DFT results

With r²SCAN, we obtain for Ba3In2O6 in I4/mmm, No. 139 a vibrational free energy (50 K) of 43 meV/atom, a vibrational free energy (100 K) of 40 meV/atom, a vibrational free energy (200 K) of 23 meV/atom, a vibrational free energy (298 K) of -3 meV/atom, a vibrational free energy (600 K) of -123 meV/atom and a vibrational free energy (1000 K) of -340 meV/atom.
With r²SCAN, we obtain for wurtzite LiCl a vibrational free energy (50 K) of 43 meV/atom, a vibrational free energy (100 K) of 40 meV/atom, a vibrational free energy (200 K) of 24 meV/atom, a vibrational free energy (298 K) of 0.0 meV/atom, a vibrational free energy (600 K) of -117 meV/atom and a vibrational free energy (1000 K) of -330 meV/atom.
With r2SCAN+rVV10, we obtain for chalcopyrite LiInTe2 in I-42d a vibrational free energy (50 K) of 27 meV/atom, a vibrational free energy (100 K) of 20 meV/atom, a vibrational free energy (200 K) of -6 meV/atom, a vibrational free energy (298 K) of -43 meV/atom, a vibrational free energy (600 K) of -198 meV/atom and a vibrational free energy (1000 K) of -464 meV/atom.
Calculations on FePdO4 in I4_1md, No. 109 with r2SCAN+U yield a vibrational free energy (50 K) of 69 meV/atom, a vibrational free energy (100 K) of 68 meV/atom, a vibrational free energy (200 K) of 61 meV/atom, a vibrational free energy (298 K) of 46 meV/atom, a vibrational free energy (600 K) of -34 meV/atom and a vibrational free energy (1000 K) of -195 meV/atom.
Calculations on BaPtAs in P2_13, No. 198 with r2SCAN+rVV10 yield a vibrational free energy (50 K) of 21 meV/atom, a vibrational free energy (100 K) of 14 meV/atom, a vibrational free energy (200 K) of -14 meV/atom, a vibrational free energy (298 K) of -54 meV/atom, a vibrational free energy (600 K) of -219 meV/atom and a vibrational free energy (1000 K) of -497 meV/atom.
Calculations on NiCoF4 in Cmmm with r2SCAN+U yield a vibrational free energy (50 K) of 52 meV/atom, a vibrational free energy (100 K) of 50 meV/atom, a vibrational free energy (200 K) of 40 meV/atom, a vibrational free energy (298 K) of 21 meV/atom, a vibrational free energy (600 K) of -77 meV/atom and a vibrational free energy (1000 K) of -265 meV/atom.
Calculations on Y2O3 in R-3c, No. 167 with r²SCAN yield a vibrational free energy (50 K) of 58 meV/atom, a vibrational free energy (100 K) of 56 meV/atom, a vibrational free energy (200 K) of 47 meV/atom, a vibrational free energy (298 K) of 30 meV/atom, a vibrational free energy (600 K) of -62 meV/atom and a vibrational free energy (1000 K) of -239 meV/atom.
With r2SCAN+rVV10, we obtain for DySBr in Pmmn, No. 59 a vibrational free energy (50 K) of 27 meV/atom, a vibrational free energy (100 K) of 21 meV/atom, a vibrational free energy (200 K) of -3 meV/atom, a vibrational free energy (298 K) of -37 meV/atom, a vibrational free energy (600 K) of -187 meV/atom and a vibrational free energy (1000 K) of -445 meV/atom.